Calculated properties

| Compound | Symmetry | Theory | Nearest-neighbour bond length d(I–O) [Å] | Nearest-neighbour bond length d(Eu–O) [Å] |
|---|---|---|---|---|
| EuI3O9 | P21/c | r2SCAN | 1.81 | 2.35 |